First-principles data

Q: What does r2SCAN give for Sc4Ir5Ga [P4/mmm]?
A: The width of the photon-energy range with hyperbolic dispersion is 0.00 eV and the mean imaginary dielectric constant ε₂ due to interband transitions at wavelengths of 800 to 2500 nm is 56.

Q: What does r2SCAN give for V₃Fe [#123]?
A: The width of the photon-energy range with hyperbolic dispersion is 0.00 eV and the mean imaginary dielectric constant ε₂ due to interband transitions at wavelengths of 800 to 2500 nm is 48.

Q: What does r2SCAN give for AgZr4S8 [R-3m]?
A: The width of the photon-energy range with hyperbolic dispersion is 0.42 eV and the mean imaginary dielectric constant ε₂ due to interband transitions at wavelengths of 800 to 2500 nm is 0.13.

Q: What does r2SCAN give for TiNb₃ [#123]?
A: The width of the photon-energy range with hyperbolic dispersion is 0.00 eV and the mean imaginary dielectric constant ε₂ due to interband transitions at wavelengths of 800 to 2500 nm is 49.

Q: What does r2SCAN give for Fe2Co4Zn2C [I4/mmm]?
A: The width of the photon-energy range with hyperbolic dispersion is 0.00 eV and the mean imaginary dielectric constant ε₂ due to interband transitions at wavelengths of 800 to 2500 nm is 39.

Q: What does r2SCAN give for V₄SnGeN₂ [#187]?
A: The width of the photon-energy range with hyperbolic dispersion is 0.00 eV and the mean imaginary dielectric constant ε₂ due to interband transitions at wavelengths of 800 to 2500 nm is 39.

Q: What does r2SCAN give for MgPt₇In₂P₂ [#139]?
A: The width of the photon-energy range with hyperbolic dispersion is 0.00 eV and the mean imaginary dielectric constant ε₂ due to interband transitions at wavelengths of 800 to 2500 nm is 52.

Task: estimate the r2SCAN result for BaLa₃ [#123].
Answer: width of the photon-energy range with hyperbolic dispersion 0.00 eV and mean imaginary dielectric constant ε₂ due to interband transitions at wavelengths of 800 to 2500 nm 46